Calculated properties

[r²SCAN] Sc4Pd2Ag [R-3m], (0001) surface, 7.4 Å film: average distance from each atom to its closest neighbor = 2.815 angstrom, film thickness measured between the outermost atomic centers = 5.673 angstrom, minimum interatomic distance = 2.798 angstrom
[r²SCAN] bismuth arsenide BiAs3 [R-3m] (remark: doubtful: it relaxed to a cell whose proportions differ from the given one's by over 8%): DOS near E_F (about ±0.2 eV) = 0.112 states/eV per atom
[HISS] BeY3CrS7 [P63], Br substituting for S (site 2 of 3), 1 in 14 (remark: not the ground state; doubtful): theoretical max. energy gap near E_F = 2.391 eV
[PBEsol] GaAl3As3Sb [P3m1]: lowest ω_opt(Γ) (< 0 if imaginary) = 42.21 cm⁻¹